First-principles data

[r2SCAN on r2SCAN+rVV10 geometries] Ir(111) slab with a p(2×2) array of O adatoms in threefold fcc positions (¼ monolayer), O atom (bonded to H, and to Ir of the surface) of intact adsorbed OH, adsorption density 0.98 nm⁻²: Bader charge on O in the ground state = -1.00 e, q_Bader(O) with the core hole (hole charge included) = -0.73 e, gain in QTAIM electron population of the adsorbate due to the core hole (exaggerates the charge transfer) = 0.55
[r2SCAN+rVV10] Ta(NMe2)5 adsorbed on bare MgO(100), coverage 0.71 per nm², intact: length of the shortest adsorbate-to-surface H-Mg bond = 2.40 angstrom, largest change in tantalum-nitrogen bond length on adsorption = 0.013 angstrom
[LDA] defect pyrochlore BaCeO3, at equilibrium lattice parameters (remark: not checked against measurements; the defect-pyrochlore cell's phonons weren't tested): energy difference ΔE relative to the perovskite structure = 1051.3 meV per formula unit
[r2SCAN+rVV10] perovskite SrTiO3 with 1 Na for Sr and 1 F for O in 4 formula units, lowest arrangement found, stress-free, space group Cm, pseudocubic axes a ≤ b ≤ c (remark: not checked against measurements): a = 3.854 angstrom, length of lattice vector b = 3.903 angstrom, c-axis lattice constant = 3.908 angstrom, volume per f.u. = 58.78 Å^3, ⟨B–X–B⟩ angle (B = octahedral cation, X = bridging anion) = 167.2 deg, maximum deviation of the cell angles from 90° = 0.2 deg